{"formula": "α-quartz SiO2", "sg": "P3221", "case": "S on O's site next to interstitial F, charge -1", "xc": "r²SCAN", "Bader charge of one Si atom 0.3 Å from the defect center [e]": 3.19, "Bader charge of one O atom 1.6 Å from the defect center [e]": -1.61, "Bader charge of one O atom 1.7 Å from the defect center [e]": -1.62, "Bader charge of one O atom 1.8 Å from the defect center [e]": -1.61, "Bader charge of one Si atom 3.0 Å from the defect center [e]": 3.22, "Bader charge of one Si atom 3.1 Å from the defect center [e]": 3.22}
{"formula": "4H-SiC", "case": "complex of a vacancy on the C sublattice and a substitutional As impurity at the Si site (V_C–As_Si), 4H polytype, charge -1, on the C site with 4 Si at 1.89 Å and the Si site with 4 C at 1.89 to 1.90 Å", "xc": "r²SCAN", "remark": "the vacancy's electrons may be shared out unevenly", "Bader charge of one Si atom 2.0 Å from the defect center [e]": 1.85, "avg. Bader charge (2 Si sites, 2.3 Å from defect center) [e]": 1.77, "avg. Bader charge (3 C sites, 2.5 Å from defect center) [e]": -2.32, "Bader charge of one Si atom 3.0 Å from the defect center [e]": 2.73, "avg. Bader charge (4 C sites, 3.1 Å from defect center) [e]": -2.65, "avg. Bader charge (3 Si sites, 3.2 Å from defect center) [e]": 2.73}
{"formula": "β-Si3N4(0001) with 6.0 F and 6.0 NH per nm²", "case": "surface Si atom (bonded to 4 N; 2.7 Å below the surface's top heavy atom; one of 9 alike)", "xc": "r2SCAN on r2SCAN+rVV10 geometries", "Bader effective charge of silicon in the ground state [e]": 3.09, "Bader atomic charge q(Si) in the core-hole final state, hole charge counted [e]": 3.08}
{"formula": "bare CoSi2(111), ending in a Si-Co-Si trilayer", "case": "surface Si atom (bonded to 3 Co and 3 Si, and to C of the adsorbate; level with the adsorbate-free surface's top heavy atom) beside intact adsorbed acetylacetone (enol), coverage 0.91 per nm²", "xc": "r2SCAN on r2SCAN+rVV10 geometries", "Bader effective charge of silicon in the ground state [e]": 0.76, "Bader atomic charge q(Si) in the core-hole final state, hole charge counted [e]": -0.20}
{"formula": "pristine p(2×2)-reconstructed Si(100) with buckled dimers", "case": "Si atom (bonded to 2 H, and to 2 Si of the surface) of intact adsorbed SiH2, coverage 0.85 per nm²", "xc": "r2SCAN on r2SCAN+rVV10 geometries", "Bader effective charge of silicon in the ground state [e]": 1.34, "Bader atomic charge q(Si) in the core-hole final state, hole charge counted [e]": 0.07, "Bader electrons gained by the adsorbate upon core-hole creation (overestimates the charge transfer)": 1.50}
{"formula": "bare, unpassivated NiSi(010) (space group No. 62, Pnma setting, b shortest)", "case": "surface Si atom (bonded to 4 Ni and Si, and to C of the adsorbate; 0.1 Å above the adsorbate-free surface's top heavy atom) beside intact adsorbed CO2, coverage 0.89 per nm²", "xc": "r2SCAN on r2SCAN+rVV10 geometries", "remark": "the thin slab distorts; the surface is metastable, as it has a lower form", "Bader effective charge of silicon in the ground state [e]": 0.85, "Bader atomic charge q(Si) in the core-hole final state, hole charge counted [e]": -0.03}
{"formula": "Si₀.₅Ge₀.₅(100)-2×1 with 1 ML of H (one on every dimer atom)", "case": "surface Si atom (bonded to 2 Si and Ge, and to F of the adsorbate; 2.9 Å below the adsorbate-free surface's top heavy atom) beside reacted ClF3 (split into Cl (on Si) and 3 × F (on Si)), coverage 0.82 per nm²", "xc": "r2SCAN on r2SCAN+rVV10 geometries", "remark": "one random arrangement of the alloy; other products may be lower", "Bader effective charge of silicon in the ground state [e]": 0.73, "Bader atomic charge q(Si) in the core-hole final state, hole charge counted [e]": -0.19}
{"formula": "sinoite (Si₂N₂O)", "case": "complex of a vacancy on the O sublattice and a substitutional B impurity at the Si site (V_O–B_Si), charge -1, atom: Si with 3 N at 1.84 to 1.86 Å, 1.3 Å from the defect", "xc": "r²SCAN", "remark": "the vacancy's electrons may be shared out unevenly", "ground-state partial charge on silicon from Bader analysis [e]": 1.66, "shift in the QTAIM atomic charge of Si from its value in the defect-free crystal [e]": -1.47}
{"formula": "bare α-Al₂O₃ (0001) substrate", "case": "Si atom (bonded to 4 Cl) of intact adsorbed SiCl4, coverage 0.73 per nm²", "xc": "r2SCAN on r2SCAN+rVV10 geometries", "remark": "at best metastable, as a reacted form is lower", "Bader effective charge of silicon in the ground state [e]": 2.90, "Bader atomic charge q(Si) in the core-hole final state, hole charge counted [e]": 2.31, "Bader electrons gained by the adsorbate upon core-hole creation (overestimates the charge transfer)": 0.15}
{"formula": "InAs", "sg": "F4̄3m", "case": "silicon on an indium site at a coherent twin boundary (CTB) on (111), a rotation twin, charge +1", "xc": "r²SCAN", "QTAIM charge of Si in the site adjacent to the fault plane [e]": 1.06, "nearest-neighbor distance of Si on the site nearest the fault plane [Å]": 2.42, "silicon Bader net charge away from the fault (bulk-like site) [e]": 1.07, "Si nearest-neighbour distance far from the fault plane [Å]": 2.416}
{"formula": "Ta2N", "sg": "P-31m", "case": "Si migration by the vacancy mechanism, on Ta's site, paired with a vacancy of Ta", "xc": "r²SCAN", "Bader charge on Si at the saddle point [e]": -0.13, "Si magnetic moment at the saddle point [Bohr magnetons]": 0.0, "V_rel (saddle point) [Å3]": -1.9, "minimum Si-N distance at the transition state [Å]": 1.94, "minimum Si-Ta distance at the transition state [Å]": 2.50}
{"formula": "pristine C54 TiSi₂(001)", "case": "surface Si atom (bonded to 2 Si and 3 Ti, and to O of the adsorbate; level with the adsorbate-free surface's top heavy atom) beside intact adsorbed acetone, coverage 0.64 per nm²", "xc": "r2SCAN on r2SCAN+rVV10 geometries", "remark": "the thin slab distorts; the surface is metastable, as it has a lower form", "Bader effective charge of silicon in the ground state [e]": 0.17, "Bader atomic charge q(Si) in the core-hole final state, hole charge counted [e]": -0.35}
{"formula": "Mo(110) slab with a p(2×1) array of O adatoms in threefold-coordinated hollows (½ monolayer)", "case": "Si atom (bonded to H and 3 C) of intact adsorbed SiHMe3, coverage 0.89 per nm²", "xc": "r2SCAN on r2SCAN+rVV10 geometries", "remark": "at best metastable, as a reacted form is lower", "Bader effective charge of silicon in the ground state [e]": 2.72, "Bader atomic charge q(Si) in the core-hole final state, hole charge counted [e]": 1.62, "Bader electrons gained by the adsorbate upon core-hole creation (overestimates the charge transfer)": 0.47}
{"formula": "hydroxylated monoclinic ZrO2(-111), with 4.5 bridging OH per nm²", "case": "Si atom (bonded to N and 3 C; one of 2 alike) of intact adsorbed SiMe3(NHSiMe3), coverage 0.75 per nm²", "xc": "r2SCAN on r2SCAN+rVV10 geometries", "remark": "a bond of the surface opens", "Bader effective charge of silicon in the ground state [e]": 2.85, "Bader atomic charge q(Si) in the core-hole final state, hole charge counted [e]": 2.06, "Bader electrons gained by the adsorbate upon core-hole creation (overestimates the charge transfer)": 0.12}